DFT results

DFT-r2SCAN run on tetragonal CoNi2 (#141) finished: density of electronic states at ε_F = 0.78 per eV per atom
r²SCAN+rVV10 run on monoclinic IrSb3S6 (#11) finished: bulk modulus K = 38 GPa
r²SCAN shifted to the HSE06 gap+SOC run on monoclinic Bi6MgO7(PO4)2 (#5) finished: n (λ = 589 nm, E nearly ⊥ bc) = 2.16, refractive index n_b at 589 nm = 2.21, refractive index n for 589 nm light polarised at 4° to the c axis = 2.22
r²SCAN+rVV10 run on La2AsS (P4/mmm) finished: elastic shear modulus = 45.8 GPa, Young's modulus of elasticity = 115 GPa, Poisson ratio = 0.26, crystallographic density D_x = 5.84 g cm⁻³, bulk modulus = 79.2 GPa, universal anisotropy = 1.3